Calculated properties

| crystal | system | functional | remark | molecular E_ads, negative for exothermic adsorption [eV] |
|---|---|---|---|---|
| OH-terminated amorphous SiO2 (4.1 OH nm⁻²) | tricarbonyl(1,3-cyclohexadiene)ruthenium adsorbed on a full inhibitor layer of bis(dimethylamino)dimethylsilane (bound by SiMe2(NMe2)2 + H* → SiC4H12N* + C2H7N; 2.1 per nm²), less one molecule per cell,, surface cell area 1.45 nm² | ωB97M-V//r²SCAN+rVV10 | not checked against measurements; one patch of a glass that a learned potential made; the reference layer relaxed to a lower form; the slab has a lower form | -0.77 |